First-principles data

Compound; Case; Theory; Remark; Segregation energy to the free surface from an interstitial site in bulk copper, solute left where cleavage leaves it (negative if bound) [eV]
C segregated at the Σ7 (321)[-111] symmetric tilt grain boundary in fcc Cu; one impurity atom per 0.96 nm²; r2SCAN; not checked against measurements; -0.57